Simulation summary

1. BiBS3 [R-3]: r2SCAN+rVV10 shear modulus μ 13 GPa, elastic modulus 34 GPa
2. Hf2TaC2Sb [P63/mmc]: r2SCAN meta-GGA shear modulus μ 87 GPa, elastic modulus 226 GPa
3. Sc4SiN3 [P6_3/mmc]: r2SCAN meta-GGA shear modulus μ 124 GPa, elastic modulus 298 GPa
4. Cs3KLi2(PO4)2 [P21/m]: r2SCAN meta-GGA shear modulus μ 14 GPa, elastic modulus 38 GPa
5. K3CaMg5Al3P8 [P1]: r2SCAN meta-GGA shear modulus μ 34 GPa, elastic modulus 84 GPa
6. MnNi2 [I41/amd]: r2SCAN meta-GGA shear modulus μ 85 GPa, elastic modulus 220 GPa
7. CdPd2Te6 (cadmium palladium telluride) [Pbca]: r2SCAN+rVV10 shear modulus μ 18 GPa, elastic modulus 50 GPa
8. intermetallic Li2PdGa [F-43m]: r2SCAN meta-GGA shear modulus μ 31 GPa, elastic modulus 82 GPa
9. SrIr2 [Fd-3m]: r2SCAN meta-GGA shear modulus μ 60 GPa, elastic modulus 161 GPa
10. GaTiTe3Cl [P-3m1]: r2SCAN+D4 shear modulus μ 13 GPa, elastic modulus 32 GPa
11. Nb3AsS6 [P6_3/mcm]: r2SCAN meta-GGA shear modulus μ 57 GPa, elastic modulus 140 GPa
12. intermetallic RuZnSn [Cmcm]: r2SCAN meta-GGA shear modulus μ 63 GPa, elastic modulus 165 GPa
13. intermetallic Mg4Ag11Be [Amm2]: r2SCAN meta-GGA shear modulus μ 22 GPa, elastic modulus 61 GPa
14. CuGa3O5 (copper gallium oxide) [C2/m]: r2SCAN+U+rVV10 shear modulus μ 69 GPa, elastic modulus 183 GPa
15. intermetallic YPt3Be2 [P6/mmm]: DFT (PBEsol) shear modulus μ 105 GPa, elastic modulus 264 GPa
16. CaTh(PO4)2 [P21]: r2SCAN meta-GGA shear modulus μ 55 GPa, elastic modulus 141 GPa